Calculated properties

GaAl₃P₄ in P-43m, no. 215 was studied in DFT-PBE, where its cell parameter a equals 5.506 Å. Within PBE+D3(BJ), a neutral cesium-site vacancy (V_Cs) in AlAgCs₂Cl₆ in Fm-3m, no. 225 (supercell size: 40 atoms) (remark: doubtful) is found to have a net spin magnetization integrated over the cell of 0.997 Bohr magnetons. The (100) surface of Ga2AlAs2Sb in I-4m2 (6.3 Å film) was studied in vdW-DF-cx, where its electron affinity χ equals 4.65 eV. GaAlAs₂ in P3m1, no. 156 was studied in DFT-PBEsol, where its calculated bandgap energy equals 0.71 eV. Within HSE06+D3(BJ), the (11-20) surface of In2PSb in P3m1 (17.8 Å film) is found to have a calculated bandgap energy of 0.63 eV. An aluminum dopant on a germanium site (Al_Ge) (site 2 of 5) in WGeSi in Cm, no. 8 (1 of 15 replaced) was studied in DFT-PBE, where its substitution energy equals -0.76 eV. H₄CdZnO₄ in P2/m, no. 10 was studied in DFT (r2SCAN) (remark: doubtful: it includes the strain energy of another functional's geometry), where its formation energy from the elements equals -1.20 eV atom⁻¹. Within HSE06@PBE, a sheet of Bi3SbSe2Te4 (remark: doubtful) is found to have an electron affinity χ of 4.51 eV.